Calculated properties

Calculations on an O atom (bonded to 1 Ga and 2 Zn; to 1 Ga and 3 Zn without the defect; 1.98 Å from the defect) at interstitial H (charge -1; as a hydroxyl; nearest metals Ga at 2.5 Å, Ga at 2.5 Å, Zn at 2.6 Å, Zn at 3.0 Å and In at 3.3 Å) in amorphous InGaZnO4 with HSE06 on r2SCAN geometries (remark: such values missed their lab check; a learned potential made the glass; it may ionize in a larger cell; metals trap two of the electrons, and in HSE06 such forms are almost never as stable as charge +1; includes a lasting rearrangement of the glass) yield a quadrupole coupling C_Q of ¹⁷O of 4.24 MHz.